According to rev-vdW-DF2, MnP-type PdSi [Pnma] has a shortest Pd-Pd interatomic distance of 2.906 Å, a minimum Pd-Si distance of 2.448 Å and a shortest Si-Si interatomic distance of 2.798 Å. At the rev-vdW-DF2 level, cementite-type Pd₃P shows a shortest Pd-Pd interatomic distance of 2.814 Å and a minimum P-Pd distance of 2.318 Å. At the r2SCAN meta-GGA level, palladium (Pd) [Fm3̄m] (tensile axis ∥ [110], all other σij = 0) (remark: a lower, probably false magnetic state was set aside; run without spin, though a magnetic state lies lower at the highest stress) shows a min. Pd-Pd distance at max. stress (neighbors defined at zero strain) of 2.72 Å and a longest Pd–Pd bond length at peak stress (bonds as defined in the unstrained crystal) of 3.04 Å.